compound, system, method, electron affinity χ [eV]
germanium monosulfide, two-dimensional crystal, PBEsol, 3.4